| crystal | system | theory | quadrupole coupling eQVzz/h of ⁶⁹Ga [MHz] | field-gradient asymmetry η | net spin on the atom (in its Voronoi cell) [electrons] | net s spin on the atom (in its PAW sphere) [electrons] | net p spin on the atom (in its PAW sphere) [electrons] | net d spin on the atom (in its PAW sphere) [electrons] |
|---|---|---|---|---|---|---|---|---|
| GaN | vacancy-In pair (VN–InGa), charge +2, spin 1/2, about Cs symmetry, nucleus: Ga with 4 N at 1.92 to 2.01 Å, 5.19 Å from the atom with the most spin | HSE06 | 19.8 | 0.47 | 0.003 | 0.001 | 0.002 | 0.001 |